Simulation summary

Q: What does r²SCAN give for La8AgAuAl2 in I4/mmm (shear strain of +3% between the [100] and [001] directions)?
A: The mean distance to the nearest neighbour is 3.218 Å, the shortest distance from Ag to its first shell of neighbours is 3.231 Å and the longest distance from Ag to its first shell of neighbours is 3.309 Å.

Task: estimate the GGA-PBEsol result for TlScCdF6 in P312.
Answer: static dielectric constant 9

Task: estimate the HSE result for Li6PO5Br in F-43m.
Answer: formation energy -2.3 eV per atom

Q: What does MS1 give for Rb3AuI2 in I4/mmm?
A: The volume is 51 Å³ per atom.

Task: estimate the r²SCAN result for LiSnAs in P6_3mc.
Answer: density 4.839 g/cm³, mean distance to the nearest neighbour 2.832 Å, lattice constant a 4.957 Å, lattice constant c 6.468 Å and mean distance from the Sn site to its 7 nearest neighbours 3.011 Å

Q: What does r²SCAN give for Ti4RuCu in P4/mmm?
A: The density of states within about 0.2 eV of the Fermi level is 0.741 states/eV per atom, the Drude plasma energy (mean over directions) is 3.836 eV, the Drude plasma energy (in the basal plane) is 4.353 eV, the Drude plasma energy (along c) is 2.500 eV, the resistivity times mean free path, ρλ (mean over directions) is 13.16 10⁻¹⁶ Ω m² and the resistivity times mean free path, ρλ (in the basal plane) is 10.21 10⁻¹⁶ Ω m².

Task: estimate the rVV10 result for TaS2 in R-3m (uniaxial strain ε = -1.6% along [1-100]).
Answer: density of states within about 0.2 eV of the Fermi level 0.525 states/eV per atom, mean Fermi velocity 5.049 10⁵ m/s, energy relative to the unstrained cell 2.384 meV/atom and uniaxial stress, positive in tension -2.389 GPa

Q: What does r2SCAN+D3(BJ) give for ZrPt2S2Se4 in Cm?
A: The lowest optical phonon at the zone centre (negative if imaginary) is 41.45 cm⁻¹.